Computed values

Crystal  Symmetry  System  Theory  Remark  Result
the aqueous equilibrium [Ru(CH3N5)(OH)(H2O)4]²⁺ ⇌ [Ru(CH3N5)(OH)2(H2O)3]⁺ + H⁺  -  ligand, in any protonation state: 5-aminotetrazolate  r2SCAN-D4/SMD//B3LYP-D4 with no outer waters and a literature proton hydration energy  the same calculation in ωB97M-V/SMD missed its lab check; the method's mean absolute error on like measurements is 4.0 log units  dissociation constant (pKa, 25 °C) -1.8
Al-terminated CsCl-type NiAl(100) roughened by a half-monolayer strip of its own atoms between two straight steps  -  steps about 14.3 Å apart, 82 Å² surface cell  PBEsol + Boltzmann transport  the same calculation in r2SCAN missed its lab check on pure metals  1 − p, with p the Fuchs specularity parameter (0 for specular reflection) 0.512; excess resistivity × film thickness per surface, thick-film limit, mean over current directions 5.87 μΩ cm nm; per-surface coefficient of the 1/thickness term in thick-film resistivity along [010], parallel to the step edges 4.71 μΩ cm nm; per-surface coefficient of the 1/thickness term in thick-film resistivity along [001], across the steps 7.04 μΩ cm nm
coherent epitaxial Pt film on Os(0001)  -  -  rev-vdW-DF2  the same calculation in r2SCAN+rVV10 missed its lab check on wetting  wetting energy per atom for monolayer 1 (relative to unstrained bulk metal, negative if wetting is favorable) -0.65 eV; layer-resolved formation energy per atom, ML 2, relative to unstrained bulk metal 0.00 eV; layer-resolved formation energy per atom, ML 3, relative to unstrained bulk metal 0.08 eV; first-monolayer wetting energy per unit area relative to the bulk metal (negative = wetting) -1.60 J/m²; burial energy per atom of the first monolayer, below the substrate's top layer 1.13 eV
Zn2SnO4  P4122  Sr on Sn's site  r2SCAN meta-GGA  -  strontium Bader net charge at a total defect charge of 0 1.54 e; strontium Bader net charge at a total defect charge of -2 1.54 e